Calculated properties

crystal, system, functional, remark, nuclear quadrupole coupling constant C_Q of ¹⁷O [MHz], EFG asymmetry parameter η
a-InGaZnO4 at a low density of 5.24 g/cm³, "O atom (bonded to 1 Ga and 2 Zn; 3.83 Å from the defect) at interstitial H (charge -1; as a hydroxyl; nearest metals Zn at 2.4 Å, Zn at 2.4 Å, Ga at 2.7 Å, In at 3.0 Å and Zn at 3.4 Å)", DFT (r2SCAN), "such values missed their lab check; a learned potential made the glass; metals trap two of the electrons, and in HSE06 such forms are almost never as stable as charge +1; includes a lasting rearrangement of the glass", 4.87, 0.72